## Y5Ni2Se2 (Cmce)
r²SCAN results
nearest-neighbour spacing d(Ni–Ni): 2.78 Å
minimum yttrium–nickel bond distance d_min: 2.86 Å
minimum yttrium–selenium bond distance d_min: 3.03 Å